Y5AgSe8 in F-43m; r2SCAN+rVV10 and r2SCAN (remark: signs depend on the cell's orientation); piezoelectric coefficient e14: 0.02 C/m2
Ca2ScAlSe5 in Cmc21; r2SCAN meta-GGA (remark: signs depend on the cell's orientation); piezoelectric coefficient e15: 0.30 C/m2; piezoelectric coefficient e24: 0.13 C/m2; piezoelectric coefficient e31: 0.42 C/m2; piezoelectric coefficient e32: 0.17 C/m2; piezoelectric coefficient e33: 0.85 C/m2
Cu₂InAlSe₃S in P1; r2SCAN meta-GGA (remark: signs depend on the cell's orientation); piezoelectric coefficient e31: 0.01 C/m2; piezoelectric coefficient e32: 0.00 C/m2; piezoelectric coefficient e33: 0.00 C/m2; piezoelectric coefficient e34: -0.01 C/m2; piezoelectric coefficient e35: 0.00 C/m2; piezoelectric coefficient e36: 0.15 C/m2
CaZrGe2O7 in C2; r2SCAN meta-GGA (remark: signs depend on the cell's orientation); piezoelectric coefficient e14: 1.61 C/m2; piezoelectric coefficient e16: 0.06 C/m2; piezoelectric coefficient e21: -0.06 C/m2; piezoelectric coefficient e22: -0.26 C/m2; piezoelectric coefficient e23: -0.36 C/m2; piezoelectric coefficient e25: 0.10 C/m2
LaYSb₂O₈ in I4̄; r2SCAN meta-GGA (remark: signs depend on the cell's orientation); piezoelectric coefficient e14: -0.13 C/m2; piezoelectric coefficient e15: 0.00 C/m2; piezoelectric coefficient e31: -0.07 C/m2; piezoelectric coefficient e36: -0.09 C/m2
Ag₂MgSnTe₄ in I4̄2m; r2SCAN+rVV10 and r2SCAN (remark: signs depend on the cell's orientation); piezoelectric coefficient e14: -0.09 C/m2; piezoelectric coefficient e36: -0.10 C/m2
Ba₆Ni₅O₁₅ in R32; PBEsol+U (remark: signs depend on the cell's orientation); piezoelectric coefficient e11: 0.22 C/m2; piezoelectric coefficient e14: 0.04 C/m2
CuAl3P2Se2 in P-4m2; r2SCAN meta-GGA (remark: signs depend on the cell's orientation); piezoelectric coefficient e15: 0.01 C/m2; piezoelectric coefficient e31: 0.04 C/m2